First-principles data

Formula  Space group  Case  Method  Remark  Result
AlGa7As8  F-43m  silicon substitutional on aluminum, an ordered alloy, in the growth that favours it most, with chemical potentials relative to the elements of -0.16 eV for Si and -1.16 eV for Al  r2SCAN with HSE06 band edges + a hydrogenic model with r2SCAN's band mass  not checked against measurements  defect formation energy of the 0 charge state for EF at the valence band edge 1.06 eV
pristine (-111) facet of m-ZrO2  -  surface Zr atom (bonded to 6 O, and to O of the adsorbate; 0.8 Å below the adsorbate-free surface's top heavy atom) beside adsorbed atomic O, coverage 0.75 per nm²  HSE06 ΔSCF on r2SCAN+rVV10 geometries  its lab check passed, but had no case like this; less sure for a transition metal in a compound  Zr 3d5/2 binding energy shift relative to the substrate peak -0.10 eV